Calculated properties

According to r²SCAN, tetragonal Li4PdH4 (space group #129) has a net moment of 0.00 μB per atom.